Compound; Space group; Case; Method; Remark; Electronic density of states near the Fermi level (within about 0.2 eV) [states/eV per atom]
tetragonal GeInSbSe4; I-4m2; on the lattice of GeBiSbSe4; r2SCAN; doubtful; 0.176